First-principles data

We ran r2SCAN meta-GGA on MoZr<sub>16</sub>Pb<sub>15</sub>O<sub>48</sub> [P1, triclinic] (remark: the magnetic order is undecided) and found that its largest atom-resolved magnetic moment is 2.11 μ_B, its magnetisation μ<sub>0M</sub> is 0.04 T and its energy of the lowest non-ferromagnetic order relative to the ferromagnetic state is -1 meV per magnetic atom. We ran r2SCAN meta-GGA on IrAl<sub>35</sub>N<sub>36</sub> [P3m1, trigonal] and found that its largest atom-resolved magnetic moment is 0.78 μ_B, its magnetisation μ<sub>0M</sub> is 0.00 T and its energy of the lowest non-ferromagnetic order relative to the ferromagnetic state is -8 meV per magnetic atom.